Simulation summary

[HSE06] K3O8Si2U in P-3m1: computed band gap = 4.00 eV
[r2SCAN] AlB4V in P6/mmm (remark: metallic, and in good metals electrons carry most of the heat): B/G ratio = 1.21, longitudinal elastic wave velocity (vl) = 10.7 km/s, S-wave velocity VS = 6.68 km/s, Debye sound velocity vD = 7.35 km/s, TD = 1087 K, minimum lattice contribution to the thermal conductivity = 3.3 W/m-K
[r2SCAN] Li2Pt3Sb2 in R3m: bandwidth of hyperbolic dispersion = 0.00 eV, interband ε2 averaged over 800–2500 nm = 37
[r²SCAN+U] BaNp6F25 in R-3m: mean Ba Bader volume = 27.1 Å3, mean Np Bader volume = 15.0 Å3, mean F Bader volume = 13.4 Å3
[r2SCAN] Au4MnTi in P4/mmm: interband ε2 averaged over 800–2500 nm = 28
[r2SCAN] Ag2Si2Sm in I4/mmm: ρ × λ (worst axis) = 21.7 ×10⁻¹⁶ Ω m²
[r²SCAN+rVV10] AsInS4 in I-4: n(In 5s) per atom summed over filled states = 1.0, DOS-weighted average of E − E_VBM over occupied In 5s states = -6.10 eV, n(In 5p) per atom summed over filled states = 1.5, n(As 4s) per atom summed over filled states = 1.4, DOS-weighted average of E − E_VBM over occupied As 4s states = -12.74 eV, n(As 4p) per atom summed over filled states = 2.7
[r²SCAN+rVV10] CsYScI6 in C2: average spin moment per Sc atom including induced moments = 1 μ_B
[r2SCAN] ordered Sc3SbTe0.5Se1.5 in C2/m: NN Sc–Se separation = 2.70 angstrom, NN Sc–Sb separation = 2.89 angstrom, NN Sc–Te separation = 2.98 angstrom
[r2SCAN] Co2ScSi2 in I4/mmm: bare Drude plasma energy = 4.13 eV, minimum unscreened ħω_p over polarizations = 3.53 eV, lowest plasmon energy = 19.14 eV, −ε1/ε2 at 633 nm = 0.29, solar absorptance of an opaque sample = 45 %, luminous transmittance of a 10 nm thick film = 40 %
[r²SCAN+rVV10] Tl2LaNpS4 in P2/m: effective mass of electrons = 2.70 m₀
[r2SCAN] AlF6KPd in P312: in-plane (ab) electron effective mass = 34 m₀
[r2SCAN] Ce5N8Nd3 in R-3m: total magnetic moment without the Nd 4f contribution = 3.08 μB per formula unit, magnetisation without the neodymium 4f contribution = 0.14 T, percentage spin polarisation at EF without the 4f moments of Nd = 64
[r²SCAN shifted to the HSE06 gap] Zn2P2O7 in C2: n (λ = 589 nm, E at 44° to a) = 1.56, index of refraction for b-polarized light (589 nm) = 1.56, principal refractive index at 589 nm (axis inclined 24° to c) = 1.57
[r2SCAN] CrMn2Ti in Fm-3m: formation energy = -0.04 eV/atom
[r2SCAN] CeCuS4Sr in P21/m: formation energy = -1.66 eV/atom